{"formula": "Sc4O", "sg": "Pm-3m", "xc": "DFT-r2SCAN", "Drude plasma frequency [eV]": 2.79, "root-mean-square Fermi velocity [×10⁵ m/s]": 3.08, "λ × ρ0 [×10⁻¹⁶ Ω m²]": 20.3, "spin polarisation of the current [%]": 23}